{"formula": "AuAlS2", "sg": "P2/c", "xc": "DFT (r2SCAN)", "electron density of states mass [m_e]": 0.38, "effective density of conduction states at 300 K [per cm³]": 5.8e+18, "distance to the next conduction band [eV]": 0.45, "hole mass [m_e]": 0.40, "hole density of states mass [m_e]": 0.50, "effective density of valence states at 300 K [per cm³]": 9e+18}
{"formula": "Mg(HF)2(AsF6)2", "sg": "P-1", "xc": "r²SCAN+rVV10", "electron density of states mass [m_e]": 0.95, "effective density of conduction states at 300 K [per cm³]": 2.3e+19, "distance to the next conduction band [eV]": 0.91, "hole density of states mass [m_e]": 31, "effective density of valence states at 300 K [per cm³]": 4.3e+21, "distance to the next valence band [eV]": 0.00}
{"formula": "Zn2P3Cl", "sg": "C2/c", "xc": "DFT (r2SCAN)", "electron density of states mass [m_e]": 0.75, "effective density of conduction states at 300 K [per cm³]": 1.6e+19, "distance to the next conduction band [eV]": 0.81, "hole mass [m_e]": 0.61, "hole density of states mass [m_e]": 0.94, "effective density of valence states at 300 K [per cm³]": 2.3e+19}
{"formula": "anticotunnite sodium monosulfide", "xc": "DFT (r2SCAN)", "electron density of states mass [m_e]": 0.29, "effective density of conduction states at 300 K [per cm³]": 3.8e+18, "distance to the next conduction band [eV]": 1.72, "hole mass [m_e]": 1.7, "hole density of states mass [m_e]": 2.8, "effective density of valence states at 300 K [per cm³]": 1.2e+20}